When the reaction Zn(C2H5)(acac)* → Zn(acac)* + C2H5* on Co(0001) (acac: acetylacetonate) is calculated with rev-vdW-DF2, the Zn-C distance in the transition state (breaking bond) is 2.13 Å, the magnitude of the transition state's imaginary frequency (rigid slab) is 57 cm-1, the net Bader charge on the adsorbate in the transition state is -0.12 e and the zero-point correction to the forward barrier is 0.03 eV. When the Zn(C2H5)2* fragmentation step giving Zn(C2H5)* + C2H5* on an W(110) slab is calculated with rev-vdW-DF2 (remark: it probably has a faster way to split), the Zn-C distance in the transition state (breaking bond) is 2.71 Å, the magnitude of the transition state's imaginary frequency (rigid slab) is 34 cm-1, the net Bader charge on the adsorbate in the transition state is -0.41 e and the zero-point correction to the forward barrier is -0.01 eV.